## (010)-oriented I1 K1 O3 surface (P21/m, monoclinic), 9.6 Å thick film
vdW-DF2 results
remark: doubtful: it includes the strain energy of another functional's geometry
surface formation energy: 0.4 J/m²

## (11-20)-oriented F6 Sr1 Ti1 surface (R-3m, rhombohedral), 3.6 Å thick film
HISS results
remark: doubtful: it includes the strain energy of another functional's geometry
surface formation energy: 0.2 J/m²

## BaAgSn (P213), (001) surface, 14.5 Å film
HISS results
remark: doubtful: it includes the strain energy of another functional's geometry
surface formation energy: 0.5 J/m²

## Sc5Pd4Al (P4/mmm), (110) surface, 9.3 Å film
r²SCAN results
surface formation energy: 1.3 J/m²

## RbZnP (P-6m2), (11-20) surface, 10.1 Å film
PBEsol results
surface formation energy: 0.5 J/m²

## Ta3B2 (P4/mbm), (101) surface, 5.8 Å film
PBEsol results
surface formation energy: 3.9 J/m²

## (001)-oriented Co1 Rh8 surface (I4/mmm, tetragonal), 5.6 Å thick film
r²SCAN results
remark: not the ground state; doubtful: it includes the strain energy of another functional's geometry
surface formation energy: 2.5 J/m²

## (11-20)-oriented Bi1 Br6 Cs1 Ge1 surface (P312, trigonal), 10.9 Å thick film
PBEsol results
surface formation energy: 0.1 J/m²

## (101)-oriented Bi2 Ir1 Sc4 surface (I4/mcm, tetragonal), 12.3 Å thick film
MACE-MPA-0 (machine-learned potential) results
surface formation energy: 0.9 J/m²

## (001)-oriented rock-salt CrN surface (Fm-3m, cubic), 4.1 Å thick film
CHGNet 0.3.0 (machine-learned potential) results
remark: not the ground state
surface formation energy: 0.3 J/m²

## (10-10)-oriented Cu1 Ni3 Y2 surface (P63/mmc, hexagonal), 13.2 Å thick film
PET-OMat-S (machine-learned potential) results
surface formation energy: 1.2 J/m²

## (0001)-oriented hexagonal YH3O3 surface (P63/m, hexagonal), 3.5 Å thick film
vdW-DF3-opt1 results
remark: doubtful: it includes the strain energy of another functional's geometry
surface formation energy: 0.5 J/m²

## Pd2AuAg2In2 (C2/m), (100) surface, 9.1 Å film
r2SCAN+D3(BJ)-ATM results
remark: doubtful: it includes the strain energy of another functional's geometry
surface formation energy: 1.2 J/m²

## MgCd3Te4 (Cm), (010) surface, 11.5 Å film
SOGGA results
remark: doubtful: it includes the strain energy of another functional's geometry
surface formation energy: 0.3 J/m²

## Ru2CoAl3 (P-3m1), (10-10) surface, 10.8 Å film
PBEsol results
surface formation energy: 3.0 J/m²

## (111)-oriented N1 Ni6 Zn2 surface (Fm-3m, cubic), 16.6 Å thick film
r²SCAN results
surface formation energy: 1.9 J/m²